SevenNet-0 (machine-learned potential) predicts that ordered Hf0.5Zr0.5TiPd (space group I4/mmm) (ordered, space group I4/mmm, 100% unlike pairs) has a volume per atom of 18.2 Å^3/atom.
DFT-PBEsol predicts that Ru3Rh2Co7 (space group P3m1) has a volume per atom of 11.8 Å^3/atom.
DFT (LDA) predicts that MoRuIrO6 (space group P3m1) has a net spin moment of 0.20 μ_B/atom.
DFT (r2SCAN) gives AgSbAs (space group P213) (1 GPa) an a-axis length of 6.498 Å, a D_calc of 7.373 g/cm3, a mean nearest-neighbor separation of 2.637 Å and a mean Ag-site bond distance (CN = 6) of 2.713 Å.
DFT-PBEsol predicts that HfZrIr2Co2Tl2 (space group P-4m2) (remark: without LO-TO splitting) has an ω_max(Γ) of 200 1/cm.
DFT (r2SCAN) gives Al3PAs2 (space group I-4m2) a mh* (harmonic average over directions) of 0.299 m₀.
BEEF-vdW gives ScAu6Bi (space group P4/mmm) a ΔEf of -0.24 eV per atom.
DFT-PBEsol gives GdVO4 (space group I41/amd) an electron effective mass m* of 1.03 m₀.
DFT-PBEsol predicts that In5GaSb6 (space group C222) (biaxially strained by +2% in the (010) plane) has a calculated energy gap of 0.00 eV.
DFT-PBEsol predicts that CaInVF6 (space group P312) (+1% uniaxial strain along [0001]) has a calculated energy gap of 0.00 eV.
DFT-PBEsol predicts that CaCd2S3 (space group C2/m) has a D_calc of 4.861 g/cm3, a mean nearest-neighbor separation of 2.699 Å, an a-axis length of 6.729 Å, a unit-cell parameter b of 11.66 Å, a c lattice constant of 6.672 Å and a β angle of the conventional unit cell of 109.5 deg.
WC predicts that Zn2InSb2 (space group I4/mmm) has a density of states N(E) averaged over approximately EF ± 0.2 eV of 0.347 states/eV per atom.